{"compound": "La2SnBi5", "space_group": "Cmmm", "method": "r²SCAN+rVV10", "C44 [GPa]": 21.0, "C55 [GPa]": 22.9, "C66 [GPa]": 27.9}